First-principles data

Be₁₇Hf₂ in R-3m, r2SCAN structure / LAK + Boltzmann transport with a constant mean free path (remark: not checked against measurements) / transverse orbital magnetoresistance ratio averaged over three axes for field times mean free path of 100 T nm 3.1 % / transverse orbital magnetoresistance ratio averaged over three axes for field times mean free path of 1000 T nm 63 % / relative resistivity change from orbital motion in a longitudinal magnetic field, averaged over three axes at Bℓ = 100 T nm 1.7 % / relative resistivity change from orbital motion in a longitudinal magnetic field, averaged over three axes at Bℓ = 1000 T nm 29 %
1T-PtSe₂ monolayer, free-standing, with adjacent upper-face and lower-face Se vacancies at minimum separation and one K atom, where it lands, in a periodic sheet of 46 atoms / r2SCAN+rVV10 / top filled electronic level, measured from the vacuum level on the side where the atom sits -4.46 eV / energy of the lowest unoccupied state referenced to the atom-side vacuum level -3.96 eV
Si(100)-(2×1):H with one H per dimer atom, reaction Si-H* + SiHCl3 → Si-SiHCl2* + HCl, 1.18 nm² cell, gas at 10 Pa / transition-state theory on rev-vdW-DF2//r2SCAN+rVV10 (remark: this method missed its lab check on sticking probabilities; with estimated vibrations) / log10 of the net rate per site in s⁻¹ at 150 °C, ignoring competing reactions -17.5 / log10 of the net rate per site in s⁻¹ at 250 °C, ignoring competing reactions -14.1 / log10 of the net rate per site in s⁻¹ at 350 °C, ignoring competing reactions -11.7 / log10 of the net rate per site in s⁻¹ at 450 °C, ignoring competing reactions -10.0
the reaction HBr* → Br* + H* on Si-terminated Mo5Si3(110) / RPBE//rev-vdW-DF2 (remark: no saddle was found on the path; the top lies below the separated reactants or products) / barrier along the proposed path, relative to the adsorbed reactant -0.03 eV / energy of the highest point on the proposed path relative to the gas-phase reactant 0.05 eV
unmodified tungsten (110), ordered monolayer of the alcohol C8H18O (R-OH → RO* + ½ H2, R = octyl), 4.72 molecules per nm², 1 per cell / r2SCAN+rVV10 on rev-vdW-DF2 geometries (remark: not checked against measurements) / ΔE_rxn per molecule (vs uncoated surface + gas, negative if favourable) -2.21 eV / φ (uncoated substrate) 5.02 eV
isolated system of one neutral lithium atom and one neutral carbon atom, lowest electronic state found, relative to the separate atoms / scalar-relativistic MP2 (remark: not checked against measurements) / potential energy of interaction with the atoms 0.25 Å apart 342.5 eV / potential energy of interaction with the atoms 0.3 Å apart 231.2 eV / potential energy of interaction with the atoms 0.35 Å apart 160.1 eV / potential energy of interaction with the atoms 0.4 Å apart 113.5 eV / potential energy of interaction with the atoms 0.45 Å apart 82.40 eV / potential energy of interaction with the atoms 0.5 Å apart 61.22 eV
amorphous-state HfF₄, reaction Hf* + 4 F* → Hf vacancy + HfF4(g) at a top Hf atom (originally bonded to 6 F), 1.39 nm² cell / RPBE//r2SCAN+rVV10 (remark: not checked against measurements; one site of one small amorphous model) / energy change on desorption of the etch product 0.71 eV
aqueous half-reaction [Cu(C3H4N2)(H2O)4]²⁺ + e⁻ ⇌ [Cu(C3H4N2)(H2O)2]⁺ + 2 H2O, ligand, in any protonation state: imidazole / r2SCAN-D4/SMD//B3LYP-D4 with 12 explicit outer waters (remark: the method's mean absolute error on like measurements is 0.30 V; a structure keeps a stray imaginary mode) / standard reduction potential on the SHE scale 0.09 V